First-principles data

Within r2SCAN meta-GGA, Li$_{2}$HfO$_{3}$ (lithium metahafnate) (C2/c, #15) is found to have a hole mass 18° off the a-axis of 1.3 m_0, a hole effective mass at 18° from the normal to the ab plane of 2.7 m_0 and a m*$_{h}$,b of 3.5 m_0.

SrLa2Se4 (Fd-3m) was studied in r²SCAN+rVV10, where its energy separation between the two highest valence bands equals 0.00 eV.